Q: What does r²SCAN give for the (110) surface of Hf4CuZn3 [P4/mmm] (4.6 Å film)?
A: The surface energy is 1.91 J/m2.

Q: What does AM05 give for the point defect Sb(Si) (3-fold site) in CuLa2Si2 [C2/m, no. 12] (1 in every 12 substituted) (remark: doubtful: it includes the strain energy of another functional's geometry)?
A: The substitution energy is 0.02 eV.

Task: estimate the GGA-PBEsol result for Ti substituting for In (6-fold site) in brownmillerite Sr2In2O5 [Ima2] (1 in 8).
Answer: substitution energy -4.32 eV

Q: What does HSE give for the (010) surface of MnPt2Zn8 [Immm] (7.0 Å film) (remark: not the ground state)?
A: The net magnetic moment is 0.40 μB/atom.

Task: estimate the SG4 result for the point defect Sb(Ge) in Ni3PtGeSi3 [R3, no. 146] (1 in every 4 substituted) (remark: doubtful: the average over energy may be far from the value at the Fermi level itself, and can even change the other way).
Answer: density of states within about 0.4 eV of the Fermi level 0.332 states/eV per atom

Q: What does MS-PBEl give for the point defect I(Se) (site 1 of 3) in Pt5S5Se3Te2 [P3m1, no. 156] (1 in every 9 substituted) (remark: doubtful: it includes the strain energy of another functional's geometry)?
A: The substitution energy is 0.92 eV.

Q: What does SevenNet-0 (machine-learned potential) give for MnNiSn [F-43m]?
A: The formation energy is -0.10 eV/atom.

Task: estimate the r²SCAN result for the (0001) surface of Ba3RhC3N3 [P63/m] (11.5 Å film).
Answer: mean distance to the nearest neighbour 1.761 Å, distance between the film's outermost nuclei 8.734 Å and shortest distance between two atoms 1.227 Å